Calculated properties

Q: What does TASK give for Hf on Ga's site near the interface of amorphous HfO2 on amorphous InGaZnO4 (2.2 Å into the amorphous InGaZnO4 from interface 1, at a site bonded to 5 O) (remark: one site in one model; shallow levels aren't counted)?
A: The q for E_VBM ≤ E_F ≤ E_CBM in a-InGaZnO4 is 1 e.

Task: estimate the DFT-r2SCAN result for a regular Si atom (as a self-trapping site) near the interface of amorphous SiO2 on amorphous InGaZnO4 (0.1 Å into the amorphous InGaZnO4 from interface 2, at a site bonded to 4 O) (remark: one site in one model; shallow levels aren't counted).
Answer: q for E_VBM ≤ E_F ≤ E_CBM in a-InGaZnO4 0.00 e

Q: What does DFT-HSE06 give for In on Al's site near the interface of amorphous Al2O3 on amorphous InGaZnO4 (4.5 Å into the amorphous Al2O3 from interface 2, at a site bonded to 5 O) (remark: one site in one model; shallow levels aren't counted)?
A: The q for E_VBM ≤ E_F ≤ E_CBM in a-InGaZnO4 is 0.00 e.